[r²SCAN ΔSCF on r²SCAN+rVV10 geometries] HfO₂(1̄11) (monoclinic, hydroxylated, 2.3 terminal OH nm⁻² + 2.3 bridging OH nm⁻²), C atom (in C6H17HfN2O; bonded to 3 H and N; one of 2 alike) of the adsorbed product of the step O-Hf(NEtMe)3* + H2O → O-Hf(NEtMe)2(OH)* + HNEtMe (earlier: Hf(NEtMe)4 binds at O-H and loses NEtMe as HNEtMe), surface coverage 0.76 nm⁻² (remark: not checked against measurements; the product may have lower forms): core-level C 1s binding-energy shift relative to C bonded to 3 H and N in gaseous Hf(NEtMe)4, a mean over 4 such atoms = -0.03 eV, ΔBE_initial(C 1s) vs. C bonded to 3 H and N in gas-phase Hf(NEtMe)4, 4-atom mean = 0.56 eV, final-state effect on the carbon 1s binding-energy shift relative to carbon bonded to 3 H and N in gas-phase Hf(NEtMe)4, averaged over 4 such sites = -0.59 eV
[DD-PBE0 on HSE06 geometries] monoclinic zirconium dioxide (P2₁/c), complex formed by Mg replacing Zr and N replacing O, charge 0, spin 1/2, on the O site with 3 Zr at a mean 2.09 Å, about C1 symmetry, nucleus: Mg with 6 O at 2.01 to 2.30 Å and 1 N at 2.39 Å, part of the defect, 2.39 Å from the atom with the most spin: CQ(²⁵Mg) = 5.39 MHz, ∫(ρ↑ − ρ↓) dV over the atom's Voronoi cell = 0.012 electrons